Computed values

Sc6IrSn2 (space group P-62m, hexagonal)
functional: r2SCAN
fractional change in magnetic moment per fractional change in volume: -1.50
bulk modulus: 79.5 GPa

SrMnOS (space group Cmc21, orthorhombic)
functional: r2SCAN
fractional change in magnetic moment per fractional change in volume: 0.18
bulk modulus: 64.3 GPa

ZrTiTe3 (space group P21/m, monoclinic)
functional: r2SCAN+rVV10
fractional change in magnetic moment per fractional change in volume: 1.88
bulk modulus: 49.3 GPa

Ca2Fe2Ge2N (space group C2/m, monoclinic)
functional: r2SCAN
fractional change in magnetic moment per fractional change in volume: 0.72
bulk modulus: 79.4 GPa

Ti4W (space group P21/m, monoclinic)
functional: r2SCAN
fractional change in magnetic moment per fractional change in volume: 4.67
bulk modulus: 129 GPa

Ba2AgAl (space group R3m, rhombohedral)
functional: r2SCAN+rVV10
fractional change in magnetic moment per fractional change in volume: -3.09
bulk modulus: 11.6 GPa

V3InSb5 (space group P6/mmm, hexagonal)
functional: r2SCAN+rVV10
fractional change in magnetic moment per fractional change in volume: 1.75
bulk modulus: 38.7 GPa

Fe3Rh2Pt3 (space group Immm, orthorhombic)
functional: r2SCAN
fractional change in magnetic moment per fractional change in volume: 0.77
bulk modulus: 208 GPa

Ba4Zn3Ga5 (space group P-6m2, hexagonal)
functional: r2SCAN
fractional change in magnetic moment per fractional change in volume: -0.04
bulk modulus: 38.4 GPa

TiCo4Ir (space group F-43m)
functional: r2SCAN
fractional change in magnetic moment per fractional change in volume: 0.84
bulk modulus: 226 GPa

TiMnAs (space group Pnma, orthorhombic)
functional: r2SCAN
fractional change in magnetic moment per fractional change in volume: 2.33
bulk modulus: 113 GPa

Cr3GaN (space group P-4m2)
functional: r2SCAN
fractional change in magnetic moment per fractional change in volume: 1.09
bulk modulus: 128 GPa